Calculations on BaPtZn [P63/mmc, hexagonal] with DFT (r2SCAN) yield a mean atomic volume of 26.1 Å³/atom.